Simulation summary

CCSD(T) with measured sublimation enthalpies gives the deposition of solid Mo by Mo(C$_{6}$H$_{6}$)$_{2}$(g) + 6 NH$_{3}$(g) → Mo(s) + C$_{6}$H$_{6}$(g) + 6 HCN(g) + 9 H$_{2}$(g) a reaction enthalpy at 298 K of 8.49 eV.
r2SCAN gives yttrium replacing nickel ($\mathrm{Y_{Ni}}$) in nickel disilicide (#225) a Bader charge of Y of 1.39 e, a magnetic moment of Y of 0 μB, a relaxation volume of 22.8 Å³, a shortest Y-Si distance of 2.59 Å and a shortest Y-Ni distance of 3.14 Å.
r2SCAN predicts that a sulfur–tin defect pair ($\mathrm{S_{O}}$–$\mathrm{Sn_{Hf}}$) in monoclinic hafnium oxide (#14) (charge +4, at a 3-fold site of O, C1 symmetry, atom: the defect's S, with 2 O, 1 Sn and 2 Hf as neighbours) has a single-atom (Einstein) wavenumber (stiffest axis, with all other atoms held) of 610 cm-1, a single-atom (Einstein) wavenumber (middle axis, with all other atoms held) of 521 cm-1 and a single-atom (Einstein) wavenumber (softest axis, with all other atoms held) of 444 cm-1.
rev-vdW-DF2 gives a single S adatom on monolayer 1T-PtS2 (remark: not checked against measurements) an adsorption energy from the free atom (negative if bound) of -2.457 eV.
PBE0-D3(BJ)/SMD//B3LYP-D4 predicts that the In(OH)$_{2}$(H$_{2}$O)-AsH$_{2}$ + Cl$_{2}$ reaction in water (In–As bond oxidation, cluster model of InAs) (stepwise oxidative pathway, 1 M etchant, 3 added explicit waters) (remark: this method missed its lab check; no saddle was found, so a constrained structure stands in for it; in ωB97M-V/SMD it lies below a neighboring minimum, so is no barrier from that side; includes the metal's uptake of water; the metal may hold too few waters) has a Gibbs energy of the first transition state relative to the separated reactants (In-Cl forms, As-Cl forms and Cl-Cl breaks, 25 °C) of -5.5 kJ/mol.
r2SCAN+rVV10 gives the band of the C-C stretch of CH bonded to two C and Ru (mixed with the bend of CH bonded to two C and Ru; the higher in wavenumber of 2 such; 2 modes per cell) at the reacting site after the step O-H* + RuCpEt(CO)2 → O-Ru(C5H5)(CO)2* + C2H6 on low-cristobalite SiO$_{2}$(101) (single-silanol coverage: 4.9 nm⁻²) (1.6 nm² surface cell) (remark: not checked against measurements; the product may have lower forms) an infrared intensity (per cell, field normal to the surface) of 0.5 km/mol.
LAK on r2SCAN geometries predicts that an In atom (with a share of the trapped electrons; neighbours O at 2.17, 2.21, 2.23 and 2.28 Å; nearest metal In at 2.85 Å; 1.71 Å from the defect) at an O vacancy (charge 0; the missing O was bonded to 3 In and 1 Ga; nearest metals In at 1.7 Å, In at 2.3 Å, Ga at 2.5 Å, Ga at 2.8 Å and In at 2.8 Å) in non-crystalline In–Ga–Zn oxide with [In]:[Ga]:[Zn] = 2:3:1 (remark: such values missed their lab check, which had only other elements; a learned potential made the glass) has a quadrupole coupling C_Q of ¹¹⁵In of 279 MHz and a field-gradient asymmetry η of 0.42.
PBEsol on HSE06 geometries predicts that Ga on In's site next to Ga on In's site in bixbyite In2O3 (Ia-3) (charge +1, spin 1/2, on the In site with 6 O at a mean 2.18 Å and the In site with 6 O at a mean 2.19 Å, about C1 symmetry) has a net spin on all the Ga atoms of -0.01 electrons, a net spin on all the In atoms of -0.01 electrons and a net spin on all the O atoms of 1.02 electrons.
HSE06 on r2SCAN geometries gives an In atom (bonded to 6 O; 3.90 Å from the defect) at an O vacancy (charge 0; the missing O was bonded to 1 In, 1 Ga and 2 Zn; nearest metals Ga at 1.7 Å, Zn at 2.0 Å, In at 2.4 Å, Zn at 2.5 Å and Ga at 3.2 Å) in non-crystalline In–Ga–Zn oxide with [In]:[Ga]:[Zn] = 3:2:1 (remark: such values missed their lab check, which had only other elements; a learned potential made the glass) a quadrupole coupling C_Q of ¹¹⁵In of 305 MHz.
r2SCAN ΔSCF gives an O atom (neighbours Ga at 1.89 Å (which has 4 O), Ga at 2.15 Å (5 O), In at 2.22 Å (5 O), In at 2.38 Å (4 O); 2.68 Å from the defect) at interstitial H (charge -1; as H on metal; nearest metals Ga at 1.7 Å, In at 1.8 Å, Ga at 2.7 Å, In at 3.1 Å and Ga at 3.3 Å) in amorphous In-Ga oxide (In:Ga = 1:1) (remark: not checked against measurements; a learned potential made the glass; usually not the lowest form at this charge; includes a lasting rearrangement of the glass; without the cell's charged background, about 0.2 eV higher per unit of positive charge) a core-level O 1s binding-energy shift (relative to its element's mean in the defect-free film) of 0.51 eV.
r2SCAN predicts that Pd migration by the vacancy mechanism in IrSi (Pnma) (on Ir's site, paired with a vacancy of Ir, axes b < a < c) (remark: not checked against measurements; an upper bound; activation energies built on it missed their lab check) has a migration barrier (along [010]) of 3.13 eV, a upper bound on the migration barrier (within the (100) plane) of 3.31 eV, a upper bound on the migration barrier (in all three dimensions) of 3.32 eV and a top of the highest hop in which the guest moves (above the lowest guest-vacancy pair) of 2.99 eV.
r2SCAN gives near-interfacial V_O defect containing 2 added H atoms, a-Al$_{2}$O$_{3}$ on a-SiO$_{2}$ (at a depth of 0.5 Å in amorphous SiO$_{2}$ from interface 1) (remark: one site in one model; a metastable level in HSE06; the passivant doesn't stay bonded at the defect; a nearby site is lower; a lower state of another sort isn't counted; includes a wider rearrangement of the stack; the same calculation in HSE06 missed its lab check) a transition level above valence band of amorphous Al2O3 (+2/+1) of 3.70 eV.
LDA on r2SCAN+rVV10 geometries gives an unsupported 10-cation-layer (011) slab cleaved from ferroelectric o-ZrO$_{2}$ (Pca21) (polar axis along c, clean surfaces) (remark: not checked against measurements; it may have no barrier to the lower form; only metastable) a vacuum level at the polarization's positive face minus that at its negative face of -1.75 eV.
r2SCAN predicts that a Ga atom (bonded to 5 O; 3.24 Å from the defect) at interstitial H (charge -1; as H on metal; nearest metals Ga at 1.7 Å, Ga at 1.8 Å, Ga at 2.7 Å, Ga at 3.2 Å and Ga at 3.2 Å) in amorphous In-Ga oxide (In:Ga = 1:5) (remark: such values missed their lab check; a learned potential made the glass; usually not the lowest form at this charge) has a quadrupole coupling C_Q of ⁷¹Ga of 18.2 MHz and a field-gradient asymmetry η of 0.20.
r2SCAN-D4//ωB97X-D3(BJ) gives the gas-phase dissociative electron attachment e⁻ + PMe2(NEtMe) → PMe2 + NEtMe⁻ (remark: not checked against measurements) a thermochemical threshold energy at 0 K of 2.08 eV.
r2SCAN gives an O atom (bonded to 4 Zn; 3.20 Å from the defect) at an O vacancy holding one H (charge +1; as H on metal; the missing O was bonded to 4 Zn; nearest metals Zn at 1.6 Å, Zn at 2.0 Å, Zn at 2.1 Å, Zn at 2.9 Å and Zn at 3.5 Å) in amorphous Ga-Zn oxide (Ga:Zn = 1:5) (remark: not checked against measurements; a learned potential made the glass; without the cell's charged background, about 0.2 eV higher per unit of positive charge; with the core hole its sign may differ) an initial-state O 1s binding-energy shift (relative to its element's mean in the defect-free film) of 0.04 eV and an initial-state O 1s binding-energy shift (relative to the same atom without the defect) of 0.08 eV.
r2SCAN gives an extra Sr atom in organosilicate glass (SiCOH) with one methyl group to three Si (charge +2, mean over cells) (remark: the glass is a bond-switching model) a Bader charge of Sr (at the transition state of migration) of 1.68 e, a net spin moment (at the transition state of migration) of 0.0 μB, a distance from Sr to its nearest atom (at the transition state of migration) of 2.42 Å and a strain energy of the glass (at the transition state of migration) of 1.76 eV.
harmonic transition-state theory on optB88-vdW//rev-vdW-DF2 predicts that cyclo[CH$_{2}$CHCHCHCHCH]* → C$_{6}$H$_{6}$* + H* on Rh(100) (remark: the same calculation in rev-vdW-DF2 missed its lab check on barriers; the saddle is mainly another motion than the bond's breaking) has a log10 of the forward rate constant in s⁻¹ (200 °C) of 10.1, a log10 of the forward rate constant in s⁻¹ (300 °C) of 10.5, a log10 of the forward rate constant in s⁻¹ (400 °C) of 10.8 and a log10 of the backward rate constant in s⁻¹ (300 °C, per site at unit coverages) of 2.3.
PBEsol predicts that a 6-atom tungsten cluster on the bare (0001) face of β-Si$_{3}$N$_{4}$ (best structure from the search, no reaction with the substrate) (remark: the same calculation in r2SCAN+rVV10 missed its lab check; the intact adatom is only metastable; rests on an intact structure that is metastable against reacting with the surface; the surface is metastable, as it has a lower form) has a binding energy per atom against isolated adatoms (positive if bound) of -0.04 eV.
optB88-vdW//rev-vdW-DF2 gives the reaction [Al(N(CH3)2)3]2(g) + 1/2 [RhCl(CO)2]2(g) → RhAl(s) + Al(N(CH3)2)2Cl(g) + 4 CH3NCH2(g) + 2 CO(g) + 2 H2(g) (remark: this method missed its lab check, putting depositions too far uphill) an electronic reaction energy of 6.37 eV, a reaction free energy with each gas at 1 bar (200 °C) of -0.09 eV, a reaction free energy with each gas at 1 bar (300 °C) of -1.26 eV and a reaction free energy with each gas at 1 bar (400 °C) of -2.41 eV.
LAK on r2SCAN geometries predicts that an O atom (bonded to 4 In; 2.77 Å from the defect) at interstitial H (charge -1; as a hydroxyl; nearest metals In at 2.5 Å, In at 2.7 Å, In at 2.8 Å, In at 3.2 Å and In at 3.3 Å) in non-crystalline In–Ga–Zn oxide with [In]:[Ga]:[Zn] = 4:1:1 (remark: such values missed their lab check; a learned potential made the glass; metals trap two of the electrons, and in HSE06 such forms are almost never as stable as charge +1; includes a lasting rearrangement of the glass) has a quadrupole coupling C_Q of ¹⁷O of 2.83 MHz.
detailed balance with unit sticking on optB88-vdW//rev-vdW-DF2 predicts that SiF3N(CH3)2 adsorbed on Co/Si-terminated CoSi2(110) (remark: the same calculation in rev-vdW-DF2 missed its lab check on binding energies) has a log10 of the desorption rate constant in s⁻¹ (200 °C) of 11.3, a log10 of the desorption rate constant in s⁻¹ (300 °C) of 12.4 and a log10 of the desorption rate constant in s⁻¹ (400 °C) of 13.1.
r2SCAN predicts that an O atom (bonded to 2 In and 2 Ga; 2.99 Å from the defect) at an O vacancy holding one H (charge -1; as H on metal; the missing O was bonded to 2 Ga and 1 Zn; nearest metals Ga at 1.5 Å, Ga at 1.5 Å, Zn at 2.1 Å, Zn at 3.5 Å and Zn at 3.6 Å) in amorphous In-Ga-Zn oxide (In:Ga:Zn = 1:4:1) (remark: such values missed their lab check; a learned potential made the glass; metals trap two of the electrons, and in HSE06 such forms are almost never as stable as charge +1; the sign means little, as η is near 1) has a quadrupole coupling C_Q of ¹⁷O of 4.31 MHz and a field-gradient asymmetry η of 0.90.
rev-vdW-DF2//r2SCAN+rVV10 gives the reaction O-Al(OiPr)2* + H2O → O-Al(OH)(OiPr)* + iPrOH (co-reactant's ligand exchange; following O-H* + Al(OiPr)3 → O-Al(OiPr)2* + iPrOH; the grafted Al is bonded to one O and two OH of the surface) on hydroxylated α-Al$_{2}$O$_{3}$(0001) with 15.3 bridging OH/nm² (1.37 nm² supercell) (remark: not checked against measurements) an adsorption energy before reaction (negative if bound) of -0.65 eV, a reaction energy (from the separated reactants to the separated products) of 0.12 eV, a reaction energy (from the separated reactants to the separated products, at the best site found) of 0.04 eV, a reaction energy (from the separated reactants to the adsorbed products, before desorption) of -0.33 eV and a desorption energy of the gaseous product of 0.46 eV.